Computed values

According to r²SCAN ΔSCF on r²SCAN+rVV10 geometries, an F atom (bonded to B) of intact adsorbed BF3 on hydroxylated m-HfO₂(-111) with terminal and bridging OH coverages of 2.3 and 2.3 nm⁻² (surface concentration Γ = 0.76 nm⁻²) (remark: its lab check passed, but had no case like this) has a F 1s BE (vs. E_vac of the adsorbate-free surface, one-point calibration to experiment) of 691.45 eV. At the r2SCAN level, the point defect Zr(C) in diamond (C) (charge state 0) (remark: such values missed their lab check) shows a mean initial-state C 1s binding energy shift of 3 atoms at 1.9 Å from the defect centre, relative to the pristine crystal of -1.97 eV, an initial-state C 1s core-level binding energy shift relative to the pristine crystal for an atom 2.1 Å from the defect center of -2.06 eV, a mean initial-state C 1s binding energy shift of 3 atoms at 2.3 Å from the defect centre, relative to the pristine crystal of 0.61 eV, a mean initial-state C 1s binding energy shift of 3 atoms at 2.6 Å from the defect centre, relative to the pristine crystal of 0.68 eV and a mean initial-state C 1s binding energy shift of 5 atoms at 2.7 Å from the defect centre, relative to the pristine crystal of -0.01 eV. At the HSE06 level, Al on N's site in wurtzite AlN (P63mc) (charge +1, spin 3/2, about C3v symmetry, nucleus: N with 4 Al at 1.85 to 1.90 Å, 3.46 Å from the atom with the most spin, mean of 3 alike) shows a spin-up minus spin-down p occupation in the atom's PAW sphere of 0.023 electrons. At the optB88-vdW//r²SCAN+rVV10 level, the reaction Mo(CO)6 → Mo(CO)5* + CO at a full inhibitor layer of butyl(dimethylamino)dimethylsilane (bound by SiMe2(nBu)(NMe2) + H* → SiC6H15* + C2H7N; 2.1 per nm²), less one molecule per cell, on a-SiO₂ (4.1 OH/nm²) (1.45 nm² supercell) (remark: not checked against measurements; one patch of a glass that a learned potential made; the slab has a lower form) shows an ETS − E(separated reactants) of 0.55 eV, an activation barrier from the adsorbed state of 1.31 eV, a change in transition-state energy due to the inhibitor (inhibited − uninhibited, most favorable site on each) of 0.40 eV, a ΔEr for forming the adsorbed products from the non-interacting reactants of 0.15 eV and a ΔEr for non-interacting reactants going to non-interacting products of 0.45 eV.